| formula | space group | case | method | remark | surface energy [J/m^2] |
|---|---|---|---|---|---|
| Pt2Pd3Cu | P4/mmm | (110) surface, 5.8 Å film | DFT (r2SCAN) | - | 1.86 |
| In3 Sb1 Te2 | No. 71 | (100) face, 6.5 Å film | hybrid DFT (HSE06) | doubtful: it includes the strain energy of another functional's geometry | 0.42 |
| ScNiC2 | P4/nmm | (100) surface, 6.7 Å film | MACE-MPA-0 (machine-learned potential) | - | 1.74 |
| Cd5 S2 Se3 | No. 5 | (100) face, 9.5 Å film | MACE-MPA-0 (machine-learned potential) | - | 0.57 |
| Cu1 Mo1 Ti2 | No. 225 | (110) face, 8.7 Å film | hybrid DFT (HSE06) | doubtful: it includes the strain energy of another functional's geometry | 2.24 |
| KBH4 | P42/nmc | (100) surface, 7.0 Å film | HISS | doubtful: it includes the strain energy of another functional's geometry | 0.23 |
| Pd1 Rh1 Y2 | No. 225 | (110) face, 9.7 Å film | DFT (r2SCAN) | - | 1.18 |
| PtPd6Ag2 | C2/m | (100) surface, 12.4 Å film | EAM (force field) | - | 1.56 |